First-principles data

SrScAg$_{2}$Ga$_{2}$ [P-3m1, No. 164]; SevenNet-l3i5 (machine-learned potential); volume per atom: 22.8 Å3/atom